DFT results

formula; space group; case; theory; remark; result
cubic BAs; -; Sn(B); r2SCAN with HSE06 band edges + a hydrogenic model with r2SCAN's band mass; this method missed its lab check; "transition level above valence band (+1/0) 1.78 eV; transition level below conduction band (+1/0) 0.05 eV"
t-HfO2; -; Mg(Hf); HSE; the host's gap may be too narrow; "transition level above valence band (+2/0) 0.99 eV; transition level below conduction band (+2/0) 5.32 eV; transition level above valence band (0/-2) 1.58 eV; transition level below conduction band (0/-2) 4.73 eV"
sinoite (Si2ON2); -; Sb(Si); HSE; "a charge may not be stable; an unsure finite-size correction; the carriers may be the host's own; the host's gap may be too narrow; this method missed its lab check"; "transition level above valence band (-3/-5) 6.46 eV; transition level below conduction band (-3/-5) 0.13 eV"
Pb2ZrTiO6; No. 160; C(i); HSE; "a lower state may be missing; the host's gap is unsure; this method missed its lab check"; "transition level above valence band (+4/-2) 2.65 eV; transition level below conduction band (+4/-2) 1.28 eV"
Ge interstitial in hydrogenated amorphous silicon carbonitride (a-SiCN:H, 39 at.% H); -; energetically preferred site of each cell, arithmetic mean over cells; HSE06 on r2SCAN geometries; "not checked against measurements; the glass is a bond-switching model"; transition level above valence band (+2/0) 1.23 eV
HfZrO4; No. 7; V(Zr), total magnetization (μB): 0 for q = -2, 1 for q = -3, metastable minimum for q = -2; r²SCAN; "one charge is never the lowest (negative U); this method missed its lab check"; "transition level above valence band (-2/-3) 0.74 eV; transition level below conduction band (-2/-3) 3.72 eV"
Bi on S's site in free-standing monolayer 2H-MoS2; -; -; HSE; such values missed their lab check; "transition level above valence band (+1/0) 0.17 eV; transition level below conduction band (+1/0) 2.05 eV; transition level relative to the vacuum level (+1/0) -6.20 eV; transition level above valence band (0/-1) 1.10 eV; transition level below conduction band (0/-1) 1.12 eV; transition level relative to the vacuum level (0/-1) -5.28 eV"
α-Al2O3; -; Ni(Al), lowest-energy structure taken separately for each charge; DD-r2SCAN; not checked against measurements; "transition level above valence band (+1/0) 1.99 eV; pressure coefficient of the transition level's height above the valence band (+1/0) 11 meV/GPa; pressure coefficient of the transition level's depth below the conduction band (+1/0) 39 meV/GPa"